Computed values

Ru (ruthenium metal) [P6₃/mmc], solute element In at the (0001)-oriented free surface, unreconstructed vicinal (01-19) surface, alternating A and B steps, mean terrace width 10.5 Å, In substituting for a surface Ru atom at the foot of the close-packed B step (triangular microfacet), one In per 8.1 Å of step length | PBEsol (remark: converged only to about 0.04 eV) | change in work function (Φ − Φ_clean): -0.01 eV
Cu (copper) [Fm-3m], atomic N adsorbate on the (100)-oriented surface, unreconstructed, with the step along [011], on the vicinal (9 -1 1) surface with terraces 11.4 Å wide, one N per 7.6 Å of step, with N in the terrace's middle, bonded to 4 Cu of the terrace and 1 Cu beneath the surface | PBEsol (remark: converged only to about 0.04 eV) | change in work function (Φ − Φ_clean): 0.13 eV